- Ti7CN6 (space group C2/m), neutral Ti vacancy (site 1 of 4), 42-atom cell, from the pure elements: DFT-PBEsol formation energy 4.82 eV
- trigonal NbMo₂RuN₄ (space group P3m1, #156), neutral Nb vacancy (VNb), 32-atom supercell, referenced to the pure elements: DFT-r2SCAN formation energy 2.67 eV